compound	space group	functional	atomic volume [Å³ per atom]
C1 N1 Ta1 W1	P4/mmm	DFT-PBEsol	10.4
ZrTe2	P-3m1	rev-vdW-DF2	29.9